- trigonal Ge<sub>4</sub>SiSn<sub>7</sub> (P3m1): DFT (PBEsol) density of states within about 0.4 eV of the Fermi level 0.131 states/eV per atom
- hexagonal AlGaNp (P6/mmm): PBEsol+SOC density of states within about 0.4 eV of the Fermi level 1.379 states/eV per atom, largest spin moment on one atom 3.195 μB, largest orbital moment on one atom, in size 2.487 μB